DFT results

crystal	space group	theory	remark	heat of formation [eV/atom]
ordered Ta1.5Nb0.5Mo	P4/mmm	PET-OMat-S (machine-learned potential)	-	-0.12
ordered Ga0.25Al0.75P0.5As0.5	Amm2	vdW-DF3-opt2	-	-0.51
SnNb2O6	C2/m	r2SCAN	-	-2.56
TaTi5Fe2	P-4m2	MACE-MPA-0 (machine-learned potential)	-	-0.09
BiLi2CsBr6	R-3	r²SCAN-L	doubtful: it includes the strain energy of another functional's geometry	-1.51
potassium tetraiodoaurate	P21/c	r2SCAN	-	-0.80
NiRu3Zr2Si3	Amm2	LAK	doubtful: it includes the strain energy of another functional's geometry	-0.70
LaCN2F	Cmcm	r2SCAN	-	-1.92
GaEu	C2/m	PBEsol	-	-0.54
AgRbS3	C2/c	PBEsol	-	-0.43
Ag2Cu3Rh4	Imm2	PBEsol	-	0.19
In2Mg	P-62m	PBEsol	-	-0.05
Ag2CuPS4	I-4	PET-OMAD-S+D3(BJ) (machine-learned potential)	-	-0.28
SnV2	I4/mmm	r2SCAN	-	-0.09
Ni2Co2Ir4Al3Sc5	Pm	r2SCAN	-	-0.82
Pt2IrMo3	P2/m	MACE-MPA-0 (machine-learned potential)	-	-0.33